Calculated properties

Formula & Space group & Case & Theory & Remark & Result \\
\hline
reaction Ni(CH2CHCH2)(Cp)* → Ni(CH2CHCH2)* + (Cp)* on Ni/Si-terminated NiSi(111) precovered with 2.6 Si per nm² & - & slab area 1.16 × 10⁻¹⁴ cm² per cell & harmonic transition-state theory on r2SCAN+rVV10//rev-vdW-DF2 & the same calculation in rev-vdW-DF2 missed its lab check on clean surfaces' barriers; DFT didn't follow the whole path; may be too fast, as any rise to the separated fragments isn't counted & log10 k_fwd (s⁻¹) at 200 °C 1.6; log10 k_fwd (s⁻¹) at 300 °C 3.6; log10 k_fwd (s⁻¹) at 400 °C 5.1 \\
Si(100)-(2×1), with one H on each dimer atom & - & band of the symmetric C-H stretch of CH3 bonded to O (3 modes per cell) at the reacting site after the step Si-H* + Hf(OMe)4 → Si-Hf(OMe)3* + MeOH, 1.2 nm² cell & rev-vdW-DF2 & not checked against measurements; the product may have lower forms & out-of-plane IR intensity per cell 47 km/mol \\
alpha-quartz SiO2 & P3221 & Al on Si's site next to Ga on Si's site, charge -1, spin 1/2, about C1 symmetry, nucleus: O with 1 Al at 1.82 Å and 1 Ga at 1.90 Å, with the most spin & DD-PBE0 on HSE06 geometries & - & isotropic part of the ¹⁷O hyperfine tensor -59.7 MHz; anisotropic ¹⁷O hyperfine coupling constant b (A∥ = a + 2b) -138 MHz; ¹⁷O NQCC -15.8 MHz; N↑ − N↓ in the atom's Voronoi cell 0.958 electrons \\
baddeleyite (ZrO2) & - & substitutional rhodium impurity at the zirconium site (Rh_Zr), charge +2, spin 3/2, about C1 symmetry, nucleus: O with 1 Rh at 1.83 Å and 2 Zr at 2.29 to 2.56 Å, 1.83 Å from the atom with the most spin & DFT-HSE06 & a lower, rearranged state exists & ¹⁷O principal hyperfine coupling constant (smallest in magnitude) 14.2 MHz; intermediate-magnitude principal value of the ¹⁷O hyperfine tensor -22.1 MHz; ¹⁷O principal hyperfine coupling constant (largest in magnitude) -41.0 MHz; A_iso^core(¹⁷O) 26.1 MHz \\